DFT results

| formula | space group | case | method | remark | result | experiment |
|---|---|---|---|---|---|---|
| BaH2Sn2O4 | P2_1/m | - | SOGGA11-X | - | calculated largest Eg near the Fermi energy 4.408 eV; calculated E_gap (HOMO-LUMO) 4.408 eV | - |
| double perovskite Ca2MgWO6 | - | (010)-oriented surface, 5.6 Å thin film | CHGNet 0.3.0 (machine-learned potential) | - | surface energy γ 1.01 J m⁻² | - |
| FePtPdNi | I-4m2 | neutral iron-on-nickel antisite, supercell size: 32 atoms, reference: pure elements | SevenNet-0 (machine-learned potential) | - | E_form 0.25 eV | - |
| Ti3Co2Cu | P-3m1 | (10-10)-oriented surface, 3.6 Å thin film | DFT-PBEsol | - | average nearest-neighbor distance 2.246 Å; extent of the slab's atomic coordinates along the surface normal 2.399 Å; shortest interatomic distance d_min 2.098 Å | - |
| ScZrNi2 | Fm-3m | neutral zirconium-on-nickel antisite, supercell size: 32 atoms, reference: pure elements | PET-OMat-S (machine-learned potential) | - | E_form 2.34 eV | - |
| ZrNb2N3 | R32 | carbon substituting for nitrogen, with 16.7% carbon | DFT-PBEsol | - | mean density of states in a window of roughly ±0.4 eV centred on EF 0.368 states/eV per atom | - |
| Ca5RhPd4 | P4/mmm | (110)-oriented surface, 9.9 Å thin film | hybrid DFT (HSE06) | - | workfunction 3.00 eV | - |
| Ba2CdAsBi | Cmc2_1 | - | DFT-PBEsol | - | heat of formation -0.88 eV per atom | - |
| SrPd2GeP | I4mm | neutral germanium-site vacancy, supercell size: 25 atoms, reference: pure elements | MACE-MPA-0 (machine-learned potential) | - | E_form 0.88 eV | - |
| FeCoPt | Imm2 | - | DFT-PBEsol | - | lowest zone-centre optic mode frequency (negative when imaginary) 150.9 cm-1 | - |
| Sr2SnS3 | C2/c | (110)-oriented surface, 10.8 Å thin film | PET-MAD-S 1.6 (machine-learned potential) | - | surface energy γ 0.62 J m⁻² | - |
| CoNi | R-3m | copper substituting for cobalt, with 5.56% copper | DFT (r2SCAN) | - | mean density of states in a window of roughly ±0.4 eV centred on EF 0.993 states/eV per atom; spin polarization ratio near the Fermi energy -70.96 %; net μ_spin per cell 43.45 μ_B; maximum local spin moment 1.932 μ_B | - |
| ZnO | I4/m | (110)-oriented surface, 17.4 Å thin film | DFT (r2SCAN) | - | electron affinity (EA) 4.33 eV | ZnO (P63mc): electron affinity 4.3 eV (quoted as conduction band energy) |
| Ba2CuO3 | Immm | Cl substituting for O (next to 1 Cu), 1 in 15 | DFT (r2SCAN) | - | a 3.792 Å; b lattice parameter 4.265 Å; lattice parameter c 13.18 Å; mean dopant–nearest-neighbour distance 2.220 Å; relative change in mean atomic volume 4.428 % | - |
| Ru7B3 | P6_3mc | nitrogen substituting for boron, site fraction 1/12 | MACE-MPA-0 (machine-learned potential) | - | ΔE_sub 1.72 eV | - |
| HfNb2B4 | Immm | (010)-oriented surface, 8.3 Å thin film | r2SCAN+SOC | - | surface energy γ 4.07 J m⁻² | - |
| Ba2Sr6Au | Fm-3m | - | WC | doubtful | mean density of states in a window of roughly ±0.2 eV centred on EF 1.260 states/eV per atom | - |
| V2S3 | P-1 | chlorine substituting for sulfur (site 2 of 3), site fraction 1/18 | PBEsol+DMFT | - | largest screened d-shell local moment in the paramagnetic phase 2.148 μ_B; max. d-shell μ_inst 2.533 μ_B | - |
| Rb2AuCuTe2 | - | (100) film, about 8 Å thick (on the ordered crystal's own axes) | DFT (r2SCAN) | - | electron affinity (EA) 1.87 eV | - |
| ScGeTe | - | (100) film, about 10 Å thick (on the ordered crystal's own axes), with Se for the outermost Te | DFT (r2SCAN) | doubtful: this method may have relaxed the cell to another structure than the given one | workfunction 4.66 eV | - |
| K2MnHgCl6 | P-1 | (110) surface, 7.2 Å film | r2SCAN+rVV10 | not the ground state | total magnetic moment per atom 0.50 μB per atom | - |
| Ta2CrS6 | C2/m | - | DFT-PBEsol | - | mean density of states in a window of roughly ±0.4 eV centred on EF 0.295 states/eV per atom; spin polarization ratio near the Fermi energy -38.70 %; maximum local spin moment 2.843 μ_B | - |
| IrRhZnSi | F-43m | (110)-oriented surface, 6.3 Å thin film | hybrid DFT (HSE06) | - | workfunction 4.90 eV | - |
| TaWMo2Se8 | Imm2 | - | rVV10 | - | mean density of states in a window of roughly ±0.4 eV centred on EF 0.307 states/eV per atom | - |
| K4BaU3O12 | Im-3m | plutonium substituting for uranium, site fraction 1/6 | hybrid DFT (HSE06) | doubtful | calculated largest Eg near the Fermi energy 2.795 eV | - |
| Ga3AlPAs3 | P3m1 | germanium substituting for phosphorus, site fraction 1/4 | DFT (r2SCAN) | - | a 3.965 Å; lattice parameter c 13.12 Å; ⟨dNN⟩ (dopant site, 4-fold coordination) 2.427 Å; relative change in mean atomic volume 0.812 % | - |
| RhAsP | P2_1/c | - | DFT (r2SCAN) | - | electron band mass 1.87 m_e | - |
| CsErS2 | R-3m | (11-20)-oriented surface, 4.0 Å thin film | DFT (r2SCAN) | - | IP 5.27 eV | - |
| YCo2BGe | - | film with its surfaces parallel to the (100) planes, thickness ≈ 7 Å, indices referred to the ordered cell, Pt substituted for the outermost Co | DFT-PBEsol | - | average nearest-neighbor distance 2.216 Å; thickness t measured between outermost atomic centres 5.888 Å; first-neighbor distance from a substitutional site to the film's host atoms 2.110 Å | - |
| InAl5N5P | Cm | neutral nitrogen-site vacancy (site 4 of 5), supercell size: 36 atoms, reference: pure elements | hybrid DFT (HSE06) | doubtful: it includes the strain energy of another functional's geometry | E_form 2.72 eV | - |
| SnGe2 | Imma | (001)-oriented surface, d_slab = 9.0 Å, hydrogen termination | hybrid DFT (HSE06) | - | IP 4.55 eV | - |
| Zn3SSe2 | Cm | neutral sulfur-on-selenium antisite (site 3 of 4), supercell size: 36 atoms, reference: pure elements | PBEsol+D3(BJ) | doubtful: it includes the strain energy of another functional's geometry | E_form -0.62 eV | - |